Simulation summary

When Cd5STe2Se2 (C2/m, #12) is calculated with MACE-MPA-0 (machine-learned potential) (remark: doubtful: the cell and its end members may not have kept one structure), the energy relative to the composition-weighted average of Cd5SSe4 and Cd5STe4 in their I4/m forms is 11.53 meV atom⁻¹.